DFT results

At the HSE03 level, tetragonal Au₃Ni (P4/mmm) shows a DOS within ~0.2 eV of EF of 0.362 states/eV per atom and a Fermi velocity averaged over the Fermi surface of 7.037 10⁵ m/s.

According to DFT-PBEsol, tetragonal NiCo₄Fe₅ (P4/m) has a DOS within ~0.2 eV of EF of 0.959 states/eV per atom, a spin polarisation near the Fermi level of -67.81 %, a Voigt–Reuss–Hill shear modulus of 75.12 GPa, an E_Hill of 202.0 GPa, a C11 of 327.5 GPa and a C12 of 119.7 GPa.

According to DFT-r2SCAN, a monoclinic SnAuPd₄(110) slab (C2/m) (10.7 Å film) has a DOS within ~0.2 eV of EF of 0.402 states/eV per atom.

At the r²SCAN+SOC level, a tetragonal AlInPd₂(110) slab (P4/mmm) (8.6 Å film) shows a DOS within ~0.2 eV of EF of 0.346 states/eV per atom.

At the DFT-HSE06 level, a monoclinic NiPdCo(100) slab (C2/m) (21.3 Å film) shows a DOS within ~0.2 eV of EF of 0.306 states/eV per atom, a spin polarisation near the Fermi level of -30.16 % and a maximum local spin moment of 2.263 μB.

At the r²SCAN+SOC level, ZrCu3 (P63/mmc) shows a DOS within ~0.2 eV of EF of 0.693 states/eV per atom.

At the DFT-PBEsol level, a (001) slab of cubic In (indium) (P4₁32) (8.1 Å film) (remark: doubtful) shows a DOS within ~0.2 eV of EF of 0.428 states/eV per atom.

According to DFT-PBEsol, a monoclinic Bi₂In₂Au₃(110) slab (C2/m) (4.1 Å film) has a DOS within ~0.2 eV of EF of 0.545 states/eV per atom.

According to r²SCAN+rVV10, a hexagonal Au₅Ba(10-10) slab (P6/mmm) (4.0 Å film) (remark: doubtful) has a DOS within ~0.2 eV of EF of 0.354 states/eV per atom.

At the DFT-PBEsol level, a (11-20) film of LiYbPb (about 10 Å thick, with Au for the outermost Li) (remark: doubtful) shows a DOS within ~0.2 eV of EF of 2.677 states/eV per atom.

According to DFT-r2SCAN, tetragonal ZnVHf₂ (P4/mmm) has a DOS within ~0.2 eV of EF of 1.306 states/eV per atom and a Fermi velocity averaged over the Fermi surface of 2.651 10⁵ m/s.

At the rMS-RPBEl level, Mg2B (C2/m) shows a DOS within ~0.2 eV of EF of 0.306 states/eV per atom.

At the DFT-r2SCAN level, a tetragonal PtRh₄Ta₅(110) slab (P4/mmm) (4.0 Å film) shows a DOS within ~0.2 eV of EF of 0.877 states/eV per atom.

According to vdW-DF-C09, tetragonal Nb₂HfSi₂ (P4/mbm) has a DOS within ~0.2 eV of EF of 0.228 states/eV per atom.

According to DFT-r2SCAN, a rhombohedral AlPd₄YMg₂(11-20) slab (R-3m) (4.5 Å film) has a DOS within ~0.2 eV of EF of 0.511 states/eV per atom.

According to PBEsol+SOC, the (0001) surface of CoNi2 (P-3m1) (18.0 Å film) has a DOS within ~0.2 eV of EF of 1.264 states/eV per atom, a maximum local spin moment of 1.720 μB and a largest single-atom μ_orb (magnitude) of 0.074 μB.